First-principles data

Compound; System; Functional; Distance from As to its nearest bonded Ga neighbour [Å]; Longest As–Ga bond length [Å]; Distance from surface As to the bonded Al atom of the adsorbate [Å]
pristine GaAs (110) facet; "surface As atom (bonded to 3 Ga, and to Al of the adsorbate; 0.2 Å below the adsorbate-free surface's top heavy atom) beside intact adsorbed AlMe2Cl, adsorbed at an areal density of 0.74/nm²"; r2SCAN+rVV10; 2.43; 2.49; 2.55